Computed values

| compound | symmetry | theory | E_form [eV/atom] |
|---|---|---|---|
| Ca3RuCu2 intermetallic | No. 63 | r²SCAN | -0.04 |
| strontium zinc gallium sulfide SrZnGa2S5 | No. 19 | r²SCAN | -1.19 |
| zinc tungsten sulfide ZnWS4 | No. 23 | r2SCAN+rVV10 | -0.53 |
| barium tungsten phosphide Ba3WP4 | No. 62 | r²SCAN | -1.10 |
| ScMoO3 | P-1 | r²SCAN | -2.76 |
| magnesium beryllium oxide Mg3BeO4 | No. 8 | HSE06 | -2.77 |
| bismuth aluminum selenide BiAl2Se5 | No. 2 | r2SCAN+rVV10 | -0.67 |
| Cu2Hg2SiSe5 | No. 9 | r2SCAN+rVV10 | -0.28 |
| Y2Be2[B2O6(OH)](OH)3 | No. 4 | r2SCAN+rVV10 | -2.61 |
| titanium boride TiB4 | No. 71 | r²SCAN | -0.26 |
| iron hafnium zirconium nitride FeHf2ZrN5 | No. 55 | r²SCAN | -1.41 |
| magnesium manganese ruthenium nitride Mg2MnRuN4 | No. 12 | r²SCAN | -0.57 |
| potassium lithium rhodium hydride K2LiRhH6 | No. 225 | r²SCAN | -0.41 |
| Cs3RbPb2Sn2 intermetallic | No. 73 | r2SCAN+rVV10 | -0.40 |
| TiNbNi2 intermetallic | No. 14 | r²SCAN | -0.32 |
| MoFe2Ru3 intermetallic | No. 166 | r²SCAN | 0.07 |